formula	symmetry	system	theory	theoretical widest gap near the Fermi level [eV]	theoretical gap between filled and empty levels [eV]
Sr5CdO6	Pmmm	-	HSE06@PBE	3.570	3.570
GaB2AsSb2	Cm	neutral Ga-on-B antisite, 30-atom cell	HSE06@PBE	0.979	0.979
Mg5ZnO6	C2/m	neutral O vacancy (next to 4 Mg and 2 Zn), 24-atom cell	HSE06@PBE	3.058	3.058
GeSi11	Cm	P incorporated on the Si sublattice (site 3 of 11), 1 in every 33 substituted	optB88-vdW	0.327	0.000